{"formula": "near-interface Mo vacancy in the amorphous HfO₂/monolayer MoS₂ stack", "case": "3.1 Å into the monolayer MoS2 from interface 2, at a site bonded to 6 S", "xc": "TASK", "remark": "one site in one model; not converged with the cell's size; a broken-symmetry spin state; the same calculation in HSE06 missed its lab check", "defect level (+4/+3) above the valence band edge of monolayer MoS₂ [eV]": 0.33, "defect level (+3/+2) above the valence band edge of monolayer MoS₂ [eV]": 0.46}